DFT results

Calculations on H adatom on Si-terminated CoSi$_2$(111) at an H precoverage of 6.1 nm⁻² (simulation cell of 1.49 nm² in the surface plane) with rev-vdW-DF2 yield a smallest bond length between H of the adsorbate and Si of the surface of 1.51 angstrom.